We ran MACE-MPA-0 (machine-learned potential) on Ca<sub>2</sub>Ir<sub>2</sub>O<sub>5</sub> (P4/mmm, no. 123) and found that its enthalpy of formation is -1.52 eV/atom. We ran r2SCAN+SOC on a two-dimensional structure of indium(II) selenide (InSe) and found that its enthalpy of formation is -0.67 eV/atom. We ran DFT (PBE) on VGe3 (Pm-3n) (remark: doubtful: it includes the strain energy of another functional's geometry) and found that its enthalpy of formation is 0.22 eV/atom. When CoCu<sub>3</sub> (Pmm2, no. 25) is calculated with RPBE (remark: doubtful: it includes the strain energy of another functional's geometry), the enthalpy of formation is 0.19 eV/atom. We ran PBE+U on Ba<sub>2</sub>MnAs<sub>2</sub>O<sub>8</sub> (C2/m, no. 12) and found that its enthalpy of formation is -2.45 eV/atom. We ran RPBE on luzonite-type Ga<sub>3</sub>InN<sub>4</sub> (remark: doubtful: it includes the strain energy of another functional's geometry) and found that its enthalpy of formation is -0.12 eV/atom. When GaAl<sub>5</sub>N<sub>3</sub>P<sub>3</sub> (Cm, no. 8) is calculated with MACE-MPA-0 (machine-learned potential), the enthalpy of formation is -0.70 eV/atom. We ran PET-OMat-S (machine-learned potential) on VSi5C5Sn (Cm) and found that its enthalpy of formation is 0.20 eV/atom. When Sc<sub>2</sub>Ba<sub>2</sub>CuO<sub>6</sub> (I4/mmm, no. 139) is calculated with MACE-MPA-0 (machine-learned potential), the enthalpy of formation is -2.51 eV/atom. When GeYSbS<sub>4</sub> (I-4m2, no. 119) is calculated with PET-MAD-S 1.6 (machine-learned potential), the enthalpy of formation is -0.94 eV/atom. When IrCoSi<sub>2</sub> (P4/mmm, no. 123) is calculated with TPSS, the enthalpy of formation is -0.43 eV/atom. We ran PET-MAD-S 1.6 (machine-learned potential) on WMo<sub>2</sub>N<sub>3</sub> (P-3m1, no. 164) and found that its enthalpy of formation is -0.45 eV/atom. We ran DFT (PBEsol) on Sr<sub>2</sub>VNbO<sub>6</sub> (P4/mmm, no. 123) (remark: doubtful: it includes the strain energy of another functional's geometry) and found that its enthalpy of formation is -2.92 eV/atom. When GeZr<sub>2</sub>O<sub>6</sub> (C222, no. 21) is calculated with DFT (PBEsol) (remark: doubtful: it includes the strain energy of another functional's geometry), the enthalpy of formation is -2.70 eV/atom. When ScYAl<sub>2</sub>O<sub>6</sub> (P-3m1, no. 164) is calculated with DFT (PBE), the enthalpy of formation is -3.21 eV/atom. When VPdGe (P4/nmm, no. 129) is calculated with r2SCAN+rVV10 (remark: doubtful: it includes the strain energy of another functional's geometry), the enthalpy of formation is -0.28 eV/atom. When BaSrGa<sub>2</sub>As<sub>2</sub> (Pm, no. 6) is calculated with MACE-MPA-0 (machine-learned potential), the enthalpy of formation is -0.72 eV/atom. When NiZnSn<sub>2</sub> (P-3m1, no. 164) is calculated with optB86b-vdW, the enthalpy of formation is -0.18 eV/atom. When In<sub>2</sub>PSb (P3m1, no. 156) is calculated with SCAN (remark: doubtful: it includes the strain energy of another functional's geometry), the enthalpy of formation is -0.18 eV/atom. When Mg<sub>3</sub>MnNi<sub>2</sub> (Fd-3m, no. 227) is calculated with DFT (PBE), the enthalpy of formation is -0.15 eV/atom. We ran optB88-vdW on TaMoIr<sub>3</sub>Co<sub>3</sub> (Pm, no. 6) (remark: doubtful: it includes the strain energy of another functional's geometry) and found that its enthalpy of formation is -0.35 eV/atom. We ran DFT (PBE) on LiPbLaHf<sub>3</sub>O<sub>9</sub> (P3m1, no. 156) and found that its enthalpy of formation is -2.99 eV/atom. When Ba<sub>3</sub>In<sub>2</sub>O<sub>5</sub>F<sub>2</sub> (I4/mmm, no. 139) is calculated with r2SCAN meta-GGA, the enthalpy of formation is -2.79 eV/atom. When Sb<sub>2</sub>Al<sub>3</sub>P<sub>4</sub>As (R3m, no. 160) is calculated with revTPSS (remark: doubtful: it includes the strain energy of another functional's geometry), the enthalpy of formation is -0.09 eV/atom. We ran DFT-LDA on TaNbCr<sub>3</sub>Mn (R3m, no. 160) (remark: doubtful: it includes the strain energy of another functional's geometry) and found that its enthalpy of formation is -0.07 eV/atom. We ran r2SCAN meta-GGA on Cu<sub>3</sub>In<sub>2</sub>GaO<sub>6</sub> (P-3m1, no. 164) (remark: doubtful: it includes the strain energy of another functional's geometry) and found that its enthalpy of formation is -1.33 eV/atom. When EuCd<sub>3</sub>Zn<sub>8</sub> (I4<sub>1</sub>/amd, no. 141) is calculated with PBE+U, the enthalpy of formation is -0.14 eV/atom. When GaNbO4 (P2/m) is calculated with PBE+D3(BJ), the enthalpy of formation is -2.10 eV/atom. When Pt<sub>2</sub>HgSe<sub>3</sub> (P-3m1, no. 164) is calculated with r2SCAN meta-GGA, the enthalpy of formation is -0.43 eV/atom. We ran MACE-MPA-0 (machine-learned potential) on Th3P4-type trizirconium tetranitride and found that its enthalpy of formation is -1.49 eV/atom. We ran PBE+D3(BJ) on Ga<sub>2</sub>Al<sub>3</sub>As<sub>4</sub>P (R3m, no. 160) and found that its enthalpy of formation is -0.41 eV/atom. When W<sub>2</sub>CrMoO<sub>12</sub> (Imm2, no. 44) is calculated with DFT (PBEsol), the enthalpy of formation is -1.94 eV/atom.